DFT results

Ni3InSn3 (Cm)
functional: GGA-PBEsol
mass per unit volume: 8.784 g/cm³
mean nearest-neighbour (NN) spacing: 2.562 Å
unit cell dimension a: 12.18 Å
lattice constant b: 4.055 Å
unit-cell parameter c: 5.138 Å
conventional-cell β: 105.5 degrees

TaW3Ir2 (Cmmm)
functional: GGA-PBEsol
remark: doubtful: it relaxed to a cell whose proportions differ from the given one's by over 8%
lowest zone-centre optic mode frequency (negative when imaginary): 52.10 cm⁻¹

Au2CuPbTe4 (I-42m)
functional: optB88-vdW
density of states within about 0.2 eV of the Fermi energy: 0.556 states/eV per atom

wurtzite CdS (P63mc), started as wurtzite
functional: GGA-PBEsol
relative energy vs. the P3m1 polymorph: -1.75 meV/atom

Hf2Te (C2/m), +2% biaxial strain in the (001) plane
functional: HSEsol
density of states within about 0.4 eV of the Fermi energy: 0.494 states/eV per atom

Rb2CrCl2Br2 (I4/mmm), spins ferromagnetic
functional: AM05
net spin moment: 0.6 μB per atom

Sr2Au6In (Fm-3m)
functional: r²SCAN
average volume per atom: 24 Å3/atom

ordered Ba0.5Ca0.5MoO4 (I-4)
functional: HSE06+BSE
binding energy of the lowest zero-momentum exciton: 1.828 eV
energy of the first bright exciton: 3.844 eV
reflectivity R(λ = 589 nm): 11.80 %
589 nm refractive index: 2.047